DFT results

| crystal | system | functional | remark | result |
|---|---|---|---|---|
| Zn2SiO4 (amorphous) | reaction Zn-O + HF → Zn-F + H-O of one molecule with one Zn-O bond, site: 1.95 Å Zn–O bond (typical), attacked Zn CN 4 (O), leaving O with 1 Si and 2 Zn neighbours at 109° and 135° to the bond, end point of the reaction | r²SCAN+rVV10 | a learned potential made the glass; other bonds change too; the attacked bond doesn't fully break | leaving-group distance d(Zn–O_lg) at the attacked Zn 2.40 Å; d(Zn–F) between the attacked atom and the F from the molecule 1.99 Å; distance between the attacking molecule's fluorine and the transferring hydrogen 2.29 Å; distance between the leaving-group oxygen and the transferring hydrogen 1.02 Å |
| InGaZnO4 (amorphous) | reaction Zn-O + H2S → Zn-SH + H-O of one molecule with one Zn-O bond, at one 1.97 Å bond picked for a low transition state and for a low product, with the attacked Zn bonded to 4 O, and the leaving O to 2 Zn and 2 In at angles of 84°, 113° and 166° to the bond, with the molecule beside it, before it reacts | r²SCAN+rVV10 | a learned potential made the glass; other bonds change too | leaving-group distance d(Zn–O_lg) at the attacked Zn 1.98 Å; d(Zn–S) between the attacked atom and the S from the molecule 3.05 Å; distance between the attacking molecule's sulfur and the transferring hydrogen 1.36 Å; distance between the leaving-group oxygen and the transferring hydrogen 2.44 Å |